Within r²SCAN on HSE06 geometries, Fe on Ga's site next to P on N's site in wurtzite GaN [P63mc] (charge +1, spin 2, about C3v symmetry, nucleus: Ga with 3 N at 1.92 to 1.93 Å and 1 P at 2.26 Å, 3.71 Å from the atom with the most spin, mean of 3 alike) (remark: may be spin-contaminated) is found to have an e²qQ/h for ⁶⁹Ga of 17.4 MHz and a Voronoi spin population of the atom of 0.015 electrons.